Simulation summary

| Crystal | Symmetry | Case | Functional | Substitution energy [eV] |
|---|---|---|---|---|
| NiAs-type MgTe | P63/mmc | P substituting for Mg, 1 in 24 | DFT-PBEsol | 3.32 |